Calculated properties

According to WC, intermetallic Ti$_{2}$NbPd (Cmmm) has an electronic density of states near the Fermi level (within about 0.4 eV) of 1.012 states/eV per atom.
At the DFT-PBEsol level, K4NiSb2S8 (P-1) shows an atomic volume of 27.8 Å³ per atom.
According to DFT-r2SCAN, rutile GeO2 (P42/mnm) (+1.5% shear strain between [001] and [100]) has a softest optical mode frequency at q = 0 (negative if unstable) of 166.3 cm^-1.
At the DFT-PBEsol level, intermetallic Zr$_{7}$In (Fm$\bar{3}$m) shows an incompressibility of 100 GPa.
At the DFT (LDA) level, CaMg$_{2}$P$_{2}$O$_{8}$ (R$\bar{3}$) shows an average high-frequency dielectric constant of 2.968, a mean long-wavelength refractive index of 1.723 and a refractive index difference n$_{e}$ − n$_{o}$ of -0.004.
According to DFT-PBEsol, Ga$_{4}$PAsSb$_{2}$ (R3m) has an atomic volume of 24.9 Å³ per atom.
At the DFT-HSE06 level, Hg$_{3}$ZnSeTe$_{3}$ (Pm) shows an E$_{form}$ of -0.36 eV per atom.
According to PET-OMat-S (machine-learned potential), Ti4MoIr3 (I4/mmm) has an atomic volume of 15.1 Å³ per atom.
At the DFT-r2SCAN level, the hafnium zirconium iridium arsenide HfZrIr$_{2}$As$_{2}$ (P$\bar{4}$m2) shows a theoretical energy band gap of 0.25 eV.
At the MACE-MPA-0 (machine-learned potential) level, intermetallic Sr$_{2}$PtAu$_{3}$ (R$\bar{3}$m) shows a modulus of rigidity (Hill average) of 20.51 GPa, a VRH Young's modulus of 55.63 GPa, a second-order elastic constant C$_{11}$ of 83.42 GPa, a second-order elastic constant C$_{12}$ of 49.50 GPa, a second-order elastic constant C$_{13}$ of 50.46 GPa and a second-order elastic constant C$_{33}$ of 119.5 GPa.
At the DFT (LDA) level, intermetallic TaVIr$_{10}$ (C2/m) (remark: doubtful: it includes the strain energy of another functional's geometry) shows a ΔH$_{mix}$ relative to VIr$_{5}$ (Cmmm) and TaIr$_{5}$ (Cmmm) of 7.925 meV per atom.
According to DFT-HSE06, Cd$_{4}$HgSTe$_{4}$ (R3m) has a theoretical E$_{g}$^dir of 0.707 eV.
According to DFT (LDA), the hafnium ruthenium nickel silicide HfRuNiSi$_{2}$ (I$\bar{4}$m2) has an atomic volume of 13.9 Å³ per atom.
At the DFT-r2SCAN level, Sr2AuSb (Amm2) shows an E$_{form}$ of -1.03 eV per atom.
According to PET-MAD-S 1.6 (machine-learned potential), Au$_{2}$CaSiS$_{4}$ (Pmn2$_{1}$) has a modulus of rigidity (Hill average) of 8.65 GPa, a VRH Young's modulus of 23.56 GPa, a Voigt-Reuss-Hill Poisson ratio ν$_{VRH}$ of 0.362, a longitudinal wave speed c$_{L}$ in a polycrystal of 2.756 km s⁻¹, a transverse sound velocity v$_{t}$ of the polycrystalline aggregate of 1.283 km s⁻¹ and a Debye temperature derived from elastic moduli of 150.6 K.
At the DFT-PBEsol level, Sr$_{9}$PN$_{5}$ (Cm) shows an average electron effective mass of 0.24 m_e.
According to DFT-r2SCAN, Mg$_{3}$Zn$_{3}$S$_{2}$Te$_{3}$Se (Cm) (+1% uniaxial strain along [010]) has a longest Mg–neighbour distance in the first coordination sphere of 2.788 Å and a strain averaged over the two transverse directions of -0.312 %.
At the DFT-HSE06 level, NbAgCo4 (F-43m) (on the lattice of NbAgCu4) shows a net spin moment of 0.91 μB/atom.
At the HISS level, the beryllium cadmium telluride Be$_{4}$CdTe$_{5}$ (I$\bar{4}$m2) (+1.6% uniaxial strain along [001]) shows an atomic volume of 24.6 Å³ per atom.
According to MS0, the lanthanum zinc silicide La$_{2}$ZnSi (Fm$\bar{3}$m) has an E$_{form}$ of -0.39 eV per atom.
According to DFT (LDA), the scandium aluminum nitride ScAlN$_{2}$ (R3m) (+1% uniaxial strain along [0001]) has a theoretical E$_{g}$^dir of 3.096 eV.
According to BLYP, the niobium manganese germanide Nb$_{2}$Mn$_{3}$Ge (R$\bar{3}$m) has an electronic density of states near the Fermi level (within about 0.2 eV) of 1.025 states/eV per atom, a spin polarization near E$_{F}$ of 54.01 % and a maximum local spin moment of 1.288 μ_B.
According to DD-RSH-CAM, AuBr3 (P-1) (at 4.5 GPa) has a theoretical energy band gap of 1.40 eV.
At the DFT-PBEsol level, Cd2Mg3ZnS6 (P1) shows a static relative permittivity of 7.9.